Calculated properties

With r²SCANh, we obtain for Ga2CuAgO4 (P-6m2) (ε_biax = -3.6% in the (0001) plane, all other strains zero) a theoretical smallest direct gap of 2.851 eV. With r2SCAN meta-GGA, we obtain for CrB-type YGe (-3.6% strain applied along the [100] axis) (remark: without LO-TO splitting) a highest zone-center phonon of 213 cm⁻¹. With DFT-LDA, we obtain for La3LuO6 (P3m1) (at 20 GPa) a volume of 13.1 Å³ per atom. Calculations on AlAsSiS (P3m1) with r²SCAN+D3(BJ) yield a hole mass (harmonic mean over directions) of 0.496 m_e. Calculations on Zn2As (P4/nmm) with DFT (PBEsol) yield a theoretical band gap of 0.00 eV. With DFT (PBEsol), we obtain for Rh5Ir (P4/mmm) a phonon-limited resistivity at 300 K of 5.2 μΩ cm. With RPA@r²SCAN, we obtain for CaBO3 (P1) a formation energy of -2.64 eV per atom. With r²SCAN+SOC, we obtain for Ti2WHfSi4 (Pm) a density of states within about 0.2 eV of the Fermi level of 0.475 states/eV per atom. With r2SCAN meta-GGA, we obtain for Ga5InP3Sb3 (P3m1) (biaxially strained by -2% in the (11-20) plane) a volume of 24.7 Å³ per atom. Calculations on Cd4S2SeTe (P-4m2) with HSE06 hybrid DFT yield a formation energy of -0.71 eV per atom. Calculations on W2HfSi2C5 (P3m1) (on the lattice of W2TiSi2C5) with r²SCAN+SOC yield a theoretical band gap of 0.00 eV. With rVV10, we obtain for Hf4S5Se3 (Pm) a density of 6.412 g/cm³, a mean distance to the nearest neighbour of 2.597 Å, a lattice constant a of 6.429 Å, a lattice constant b of 3.716 Å, a lattice constant c of 12.05 Å and a β of the conventional cell of 90.39 °. Calculations on LaAgTe2 (P212121) with HSE06 hybrid DFT yield a formation energy of -1.20 eV per atom. With evGW0@r²SCAN, we obtain for GaInCu2Se4 (I-4) a theoretical band gap of 0.53 eV. With HSE06 hybrid DFT, we obtain for CuTi2Ge (P4/mmm) (biaxially strained by +1% in the (001) plane) a density of states within about 0.2 eV of the Fermi level of 0.689 states/eV per atom, a mean Fermi velocity of 3.325 10⁵ m/s, an energy relative to the unstrained cell of 1.670 meV/atom and a mean in-plane stress, positive in tension of 1.613 GPa. Calculations on HgCdS2 (I-42d) with SevenNet-0+D3(BJ) (machine-learned potential) (remark: without LO-TO splitting) yield a highest zone-center phonon of 277 cm⁻¹. With r2SCAN meta-GGA, we obtain for Ta4Sr2CaBa5O18 (P-6) a volume of 16.3 Å³ per atom. Calculations on Pb2SiC3 (P3m1) with DFT-LDA yield a formation energy of 1.13 eV per atom. Calculations on Cu3Mo (Pm-3m) (at the lattice parameters of MoZn3) with DFT (PBEsol) yield a density of states within about 0.2 eV of the Fermi level of 1.725 states/eV per atom, a mean Fermi velocity of 1.687 10⁵ m/s, a spin polarisation near the Fermi level of -49.58 % and a largest spin moment on one atom of 0.945 μB. Calculations on Sn2TiS3Se3 (R3) with MACE-MPA-0+D3(BJ) (machine-learned potential) yield a bulk modulus of 29 GPa. Calculations on PdAgO2 (Pmmm) with DFT (PBEsol) yield a volume of 13.4 Å³ per atom. With r2SCAN meta-GGA, we obtain for Tl2VF4 (I4/mmm) (biaxially strained by +0.8% in the (001) plane) a volume of 17.2 Å³ per atom. In experiments on unstrained WS2 (P63/mmc), the band gap is 1.35 eV (indirect, bulk). Calculations on tungstenite (tungsten disulphide) (P6_3/mmc) (+1% strain applied along the [11-20] axis) with LC-ωPBE yield a theoretical band gap of 5.27 eV. Calculations on ZnIr3 (P-6m2) (at the lattice parameters of Co3Zn) with MVS yield a density of states within about 0.2 eV of the Fermi level of 0.610 states/eV per atom and a mean Fermi velocity of 5.426 10⁵ m/s. Calculations on In5RuY (P4/mmm) with MS1 yield a volume of 22.7 Å³ per atom. With PET-OMat-S (machine-learned potential), we obtain for CoFe2Ge (P4/mmm) (biaxially strained by -1% in the (100) plane) a lowest optical phonon at the zone centre (negative if imaginary) of 150.3 cm⁻¹. Calculations on Ag2CaAs2 (P-3m1) with DFT (PBEsol) yield a formation energy of -0.33 eV per atom. With rVV10, we obtain for SnZrTiS6 (Cm) (biaxially strained by -1.6% in the (001) plane) a lowest optical phonon at the zone centre (negative if imaginary) of -42.04 cm⁻¹. With DFT (PBEsol), we obtain for CaBi2ZrO6 (R3) (at 1.5 GPa) a lowest optical phonon at the zone centre (negative if imaginary) of 81.00 cm⁻¹, a mean electronic relative permittivity of 5.788, a long-wavelength refractive index (mean over directions) of 2.406 and a birefringence (extraordinary less ordinary index) of -0.083. With SOGGA, we obtain for YNb3Al8 (R3m) a formation energy of -0.31 eV per atom. With r²SCAN+D3(BJ), we obtain for Cu8Ge (I4/mmm) a density of states within about 0.4 eV of the Fermi level of 0.280 states/eV per atom. Calculations on Zn2YSrSi2 (P-3m1) with HSE06 hybrid DFT (remark: doubtful: it includes the strain energy of another functional's geometry) yield a formation energy of -0.56 eV per atom.